Calculated properties

r2SCAN run on ordered InAs0.375Sb0.625 (space group Cm) finished: enthalpy of formation = -0.28 eV/atom